one Sr atom on free-standing pristine monolayer 1H-WS2, where it lands, in a periodic sheet of 81 atoms | HSE06+rVV10 on r²SCAN+rVV10 geometries (remark: the spin state depends on the k-mesh) | highest filled level relative to the vacuum (on the atom's side): -3.54 eV | lowest empty level relative to the vacuum (on the atom's side): -3.30 eV
L12 Ir₃Zr [No. 221] | hybrid DFT (HSE06) (remark: not checked against measurements) | Fermi surface area summed over both spins: 32.5 Å⁻² | mean Fermi velocity: 7.94 ×10⁵ m/s | density of states at the Fermi level: 0.472 states/(eV atom)
antipolar orthorhombic (Pbca) HfO2 with Mg on 3.12% of the cation sites and compensating vacancies on 1.56% of the O sites, clamped to the polar phase's (001) plane at -1% biaxial strain, in its own lowest orientation, one quasi-random Hf31MgO63 cell | DFT-PBEsol (remark: not checked against measurements) | computed band gap (counting any defect levels): 3.9 eV
Si(CH₃)(OH)(a) → SiCH₃(a) + OH(a) on the molybdenum (110) surface | optB88-vdW//rev-vdW-DF2 (remark: not checked against measurements) | reaction energy (each species adsorbed separately): -0.70 eV
clean (001) surface of C54-type TiSi₂, reaction MoO2Cl2 → MoO2Cl* + Cl* at a full inhibitor layer of butanal (bound by butanal → C4H7O* + H*; 3.8 per nm²), less one molecule per cell,, 1.57 nm² supercell, gas pressure 10 Pa | transition-state theory on optB88-vdW//r²SCAN+rVV10 (remark: not checked against measurements; an unconfirmed saddle; other bonds change too; the inhibitors move aside, over an unknown barrier; the product can fall back, so it assumes a further step that takes 1 s; the slab has a lower form; with estimated vibrations) | log10 of the net rate per site in s⁻¹, ignoring competing reactions (250 °C): 4.2 | log10 of the net rate per site in s⁻¹, ignoring competing reactions (400 °C): 4.0 | log10 of the net rate per site in s⁻¹, ignoring competing reactions (550 °C): 3.5
atomic phosphorus (one atom) on a freestanding monolayer h-BN nanosheet with a single B-site vacancy, at its landing site | HSE06-D3(BJ) on r²SCAN+rVV10 geometries | computed gap between the filled and empty levels at Γ (in a periodic sheet of 71 atoms): 4.87 eV
bixbyite indium sesquioxide [No. 206], N at an interstitial site (Nᵢ), charge +1, spin 1, about C1 symmetry, nucleus: N with 1 O at 1.25 Å and 3 In at 2.25 to 2.42 Å, part of the defect and with the most spin | r²SCAN on HSE06 geometries (remark: in a test radical the isotropic part was over 25% off the all-electron value) | isotropic ¹⁴N hyperfine coupling a: 31.8 MHz | axial ¹⁴N hyperfine coupling b (A∥ = a + 2b): -16.1 MHz
a-Al₂O₃/a-InGaZn₄O₇ stack, O atom (bonded to 2 Al at 1.80 to 1.88 Å and 1 Zn at 1.90 Å; 2.8 Å from the defect's centre; 0.1 Å into the amorphous InGaZn4O7 from the interface) at C on O's site with added H (charge +4; spin moment 1 μB; 1.6 Å into the amorphous InGaZn4O7 from the interface) in a stack | r²SCAN ΔSCF on HSE06 geometries (remark: atoms' shifts narrowly missed their lab check; one small model of the interface; the mean of any spin-split line; includes a wider rearrangement of the stack; a lower structure may be missing) | core-level O 1s binding-energy shift (relative to the same atom without the defect): 0.51 eV
amorphous SiCN:H with a hydrogen content of 39 at.% (simulation cell Si₃₆N₂₂C₂₈H₅₄), reaction Si-H + H2 → Si-H + H2 of one molecule with one Si-H bond, one 1.46 Å bond chosen for a low-energy final state, first coordination shell 1 H + 3 N around the attacked Si and 1 Si around the leaving H | transition-state theory on r²SCAN+rVV10 (remark: not checked against measurements; the glass is a bond-switching model; other bonds change too; no tunnelling or back reaction) | log10 of the prefactor in s⁻¹ (including the zero-point term, 25 °C): 11.7 | log10 of the rate constant in s⁻¹ (once the molecule is beside the bond, 400 °C): -11.0 | log10 of the rate per bond in s⁻¹ (in equilibrium with the gas at 1 bar, 400 °C): -15.8 | log10 of the prefactor in s⁻¹ (including the zero-point term, 400 °C): 11.4 | log10 of the rate constant in s⁻¹ (once the molecule is beside the bond, 900 °C): -1.7 | log10 of the rate per bond in s⁻¹ (in equilibrium with the gas at 1 bar, 900 °C): -6.2
(1̄11)-oriented monoclinic HfO₂ after surface hydroxylation (2.3 × 10¹⁴ terminal and 2.3 × 10¹⁴ bridging OH groups/cm²), C atom (bonded to H, N and C) of intact adsorbed pyrrole, adsorbed at a surface density of 0.76 × 10¹⁴ per cm² | r²SCAN ΔSCF on r²SCAN+rVV10 geometries (remark: not checked against measurements) | core-level C 1s binding-energy shift (relative to C bonded to H, N and C in gaseous pyrrole): -0.44 eV | initial-state part of the C 1s shift (relative to C bonded to H, N and C in gaseous pyrrole): 0.87 eV | final-state (screening) part of the C 1s shift (relative to C bonded to H, N and C in gaseous pyrrole): -1.31 eV
Si(001)-(2×1)-H surface, neutral C atom on Si's site, 2.36 nm² slab cell | r²SCAN+rVV10 | mean length of the C atom's bonds to the host (in the sixth atomic layer): 2.01 Å | mean length of the C atom's bonds to the host (in the ninth atomic layer): 2.01 Å
gas-phase reaction ScCl2(SH) → ScCl2 + SH | ωB97M-V//PBE0-D3(BJ) (remark: not checked against measurements) | bond dissociation enthalpy at 298 K: 372.7 kJ/mol | Gibbs energy of reaction at 298 K and 1 bar: 331 kJ/mol | Gibbs energy of reaction at 500 K and 1 bar: 302 kJ/mol | Gibbs energy of reaction at 700 K and 1 bar: 273 kJ/mol